## HgMg7S6Se2 (P3m1)
r2SCAN results
volume per atom: 23.9 Å^3/atom

## Ni12AlSi3 (nickel aluminum silicide) (P4/mmm), uniaxially strained by +4.5% along [001], zero transverse strain
PBEsol results
density of states N(E) averaged over approximately E_F ± 0.4 eV: 0.864 states/eV per atom
E(ε) − E(0): 20.43 meV atom⁻¹
tension-positive uniaxial stress: 13.41 GPa